{"formula": "Mo", "case": "isolated Pd solute atom", "xc": "DFT (r2SCAN)", "remark": "it replaces Mo", "dissolution energy from the elemental solute [eV]": 0.94, "dissolution enthalpy under solute-saturated conditions [eV]": 1.06, "ΔV on adding the solute [Å³ per solute atom]": -0.6, "strongest impurity–vacancy binding energy (vacancy on a neighbouring site) [eV]": 0.48}
{"formula": "Ti5Al2C3", "sg": "R-3m", "case": "dilute Ga solute", "xc": "DFT (r2SCAN)", "remark": "it replaces Al; with a chemical potential of -0.78 eV for the replaced atom", "dissolution energy from the elemental solute [eV]": -0.98}